Simulation summary

Ga₂O₃ with an amorphous structure, Ga atom (bonded to 4 O at 1.85 to 1.91 Å), defect-free, melt-quenched sample 3
functional: r2SCAN meta-GGA
remark: such values missed their lab check; a learned potential made the glass
quadrupole interaction constant C_Q of the ⁷¹Ga nucleus: 32.7 MHz
electric-field-gradient (EFG) asymmetry η: 0.20

amorphous InGaZnO4 (cooled at 3 K/ps), Ga atom (bonded to 4 O; 2.74 Å from the defect) at an O vacancy holding two H (charge +2; as one H on metal and a hydroxyl; the missing O was bonded to 2 In, 1 Ga and 1 Zn; nearest metals Ga at 1.9 Å, Zn at 2.1 Å, In at 2.3 Å, In at 2.5 Å and Zn at 3.3 Å)
functional: r2SCAN meta-GGA
remark: such values missed their lab check; a learned potential made the glass
quadrupole interaction constant C_Q of the ⁷¹Ga nucleus: 14.8 MHz
electric-field-gradient (EFG) asymmetry η: 0.86

amorphous 2:1:1 indium-gallium-zinc oxide, Ga atom (bonded to 4 O at 1.83 to 1.87 Å), defect-free, melt-quenched sample 5
functional: LAK on r2SCAN geometries
remark: such values missed their lab check; a learned potential made the glass
quadrupole interaction constant C_Q of the ⁷¹Ga nucleus: 12.3 MHz

amorphous 1:3:2 indium-gallium-zinc oxide, Ga atom (bonded to 4 O; 3.69 Å from the defect) at interstitial H (charge +1; as a hydroxyl; nearest metals Zn at 2.2 Å, Zn at 2.4 Å, Ga at 2.4 Å, Zn at 2.5 Å and Zn at 2.5 Å)
functional: LAK on r2SCAN geometries
remark: such values missed their lab check; a learned potential made the glass
quadrupole interaction constant C_Q of the ⁷¹Ga nucleus: 16.0 MHz

amorphous 1:1:2 indium-gallium-zinc oxide, Ga atom (bonded to 4 O; 3.30 Å from the defect) at interstitial H (charge -1; as a hydroxyl; nearest metals Zn at 2.5 Å, In at 2.6 Å, Zn at 2.6 Å, Zn at 2.9 Å and Zn at 3.0 Å)
functional: LAK on r2SCAN geometries
remark: such values missed their lab check; a learned potential made the glass; it may ionize in a larger cell; metals trap two of the electrons, and in HSE06 such forms are almost never as stable as charge +1; includes a lasting rearrangement of the glass
quadrupole interaction constant C_Q of the ⁷¹Ga nucleus: 8.7 MHz

amorphous In-Ga-Zn oxide (In:Ga:Zn = 1:1:4), Ga atom (bonded to 4 O; 3.85 Å from the defect) at an O vacancy (charge 0; the missing O was bonded to 1 In and 3 Zn; nearest metals Zn at 1.5 Å, Zn at 1.7 Å, In at 1.9 Å, Zn at 2.5 Å and Zn at 3.6 Å)
functional: LAK on r2SCAN geometries
remark: such values missed their lab check; a learned potential made the glass
quadrupole interaction constant C_Q of the ⁷¹Ga nucleus: -16.2 MHz

amorphous Ga-Zn oxide (Ga:Zn = 2:1), Ga atom (bonded to 4 O; 3.41 Å from the defect) at interstitial H (charge +1; as a hydroxyl; nearest metals Zn at 2.2 Å, Zn at 2.4 Å, Zn at 2.5 Å, Ga at 2.7 Å and Zn at 2.9 Å)
functional: r2SCAN meta-GGA
remark: such values missed their lab check; a learned potential made the glass
quadrupole interaction constant C_Q of the ⁷¹Ga nucleus: -14.7 MHz
electric-field-gradient (EFG) asymmetry η: 0.83

amorphous In-Ga-Zn oxide (In:Ga:Zn = 2:3:1), Ga atom (bonded to 4 O; to 5 O without the defect; 1.90 Å from the defect) at an O vacancy (charge +2; the missing O was bonded to 1 In, 2 Ga and 1 Zn; nearest metals Ga at 1.9 Å, Ga at 2.2 Å, Zn at 2.3 Å, In at 2.7 Å and Ga at 3.0 Å)
functional: HSE06 on r2SCAN geometries
remark: such values missed their lab check; a learned potential made the glass
quadrupole interaction constant C_Q of the ⁷¹Ga nucleus: -22.1 MHz

amorphous In-Ga-O with In:Ga = 1:2, Ga atom (bonded to 4 O; 3.84 Å from the defect) at an O vacancy holding one H (charge -1; as H on metal; the missing O was bonded to 4 In; nearest metals In at 2.0 Å, In at 2.1 Å, In at 2.2 Å, In at 2.8 Å and Ga at 3.3 Å)
functional: LAK on r2SCAN geometries
remark: such values missed their lab check; a learned potential made the glass; metals trap two of the electrons, and in HSE06 such forms are almost never as stable as charge +1
quadrupole interaction constant C_Q of the ⁷¹Ga nucleus: 18.3 MHz

amorphous Ga-Zn-O with Ga:Zn = 1:2, Ga atom (bonded to 4 O; 3.97 Å from the defect) at an O vacancy (charge +2; the missing O was bonded to 4 Zn; nearest metals Zn at 2.2 Å, Zn at 2.6 Å, Zn at 3.0 Å, Ga at 3.1 Å and Zn at 3.2 Å)
functional: r2SCAN meta-GGA
remark: such values missed their lab check; a learned potential made the glass
quadrupole interaction constant C_Q of the ⁷¹Ga nucleus: 10.3 MHz
electric-field-gradient (EFG) asymmetry η: 0.79

amorphous In-Ga-Zn oxide (In:Ga:Zn = 1:2:1), Ga atom (bonded to 4 O; 3.46 Å from the defect) at an O vacancy holding two H (charge 0; as two H on metals; the missing O was bonded to 1 In, 2 Ga and 1 Zn; nearest metals Ga at 1.8 Å, Ga at 2.1 Å, In at 2.1 Å, Zn at 2.6 Å and Zn at 3.6 Å)
functional: HSE06 on r2SCAN geometries
remark: such values missed their lab check; a learned potential made the glass
quadrupole interaction constant C_Q of the ⁷¹Ga nucleus: -23.8 MHz

amorphous In-Ga-O with In:Ga = 1:5, Ga atom (bonded to 4 O; 3.18 Å from the defect) at interstitial H (charge -1; as H on metal; nearest metals Ga at 1.5 Å, Ga at 2.5 Å, In at 2.5 Å, Ga at 3.0 Å and Ga at 3.2 Å)
functional: r2SCAN meta-GGA
remark: such values missed their lab check; a learned potential made the glass; usually not the lowest form at this charge; includes a lasting rearrangement of the glass; the sign means little, as η is near 1
quadrupole interaction constant C_Q of the ⁷¹Ga nucleus: 13.1 MHz
electric-field-gradient (EFG) asymmetry η: 0.97

amorphous 3:2:1 indium-gallium-zinc oxide, Ga atom (neighbours O at 1.85, 1.89, 1.91 and 2.03 Å; H at 1.67 Å; nearest metal Ga at 2.79 Å; 1.67 Å from the defect) at an O vacancy holding one H (charge -1; as H on metal; the missing O was bonded to 2 In and 2 Ga; nearest metals Ga at 2.0 Å, In at 2.1 Å, In at 2.2 Å, Ga at 2.2 Å and In at 3.5 Å)
functional: LAK on r2SCAN geometries
remark: such values missed their lab check; a learned potential made the glass; metals trap two of the electrons, and in HSE06 such forms are almost never as stable as charge +1
quadrupole interaction constant C_Q of the ⁷¹Ga nucleus: 10.1 MHz
electric-field-gradient (EFG) asymmetry η: 0.71

amorphous In-Ga oxide (In:Ga = 1:1), Ga atom (bonded to 5 O; 3.82 Å from the defect) at an O vacancy holding one H (charge -1; as H on metal; the missing O was bonded to 1 In and 2 Ga; nearest metals Ga at 1.9 Å, Ga at 2.1 Å, In at 2.2 Å, In at 3.5 Å and Ga at 3.7 Å)
functional: HSE06 on r2SCAN geometries
remark: such values missed their lab check; a learned potential made the glass; metals trap two of the electrons, and in HSE06 such forms are almost never as stable as charge +1
quadrupole interaction constant C_Q of the ⁷¹Ga nucleus: 7.9 MHz

amorphous 5:1:6 indium-gallium-zinc oxide, Ga atom (bonded to 4 O; to 5 O without the defect; 2.05 Å from the defect) at an O vacancy (charge +2; the missing O was bonded to 1 In, 1 Ga and 2 Zn; nearest metals Zn at 2.0 Å, Ga at 2.1 Å, In at 2.3 Å, Zn at 2.8 Å and Zn at 3.0 Å)
functional: r2SCAN meta-GGA
remark: such values missed their lab check; a learned potential made the glass
quadrupole interaction constant C_Q of the ⁷¹Ga nucleus: 27.0 MHz
electric-field-gradient (EFG) asymmetry η: 0.48

amorphous In-Ga-O with In:Ga = 3:1, Ga atom (bonded to 4 O at 1.83 to 1.91 Å) (the lower in coupling of 2 such), defect-free, melt-quenched sample 3
functional: r2SCAN meta-GGA
remark: such values missed their lab check; a learned potential made the glass; the sign means little, as η is near 1
quadrupole interaction constant C_Q of the ⁷¹Ga nucleus: -8.9 MHz
electric-field-gradient (EFG) asymmetry η: 0.96